First-principles data

BaTi6O13 (barium hexatitanate) (P-1) by r2SCAN => formation energy -3.3 eV per atom
HgAg2SiTe3Se (Cm) by r2SCAN+rVV10 => formation energy -0.1 eV per atom
manganese iron germanide Mn2Fe3Ge (I41/amd) by r2SCAN => formation energy 0.0 eV per atom
intermetallic TiNi2Cu (Pmmn) by r2SCAN => formation energy -0.3 eV per atom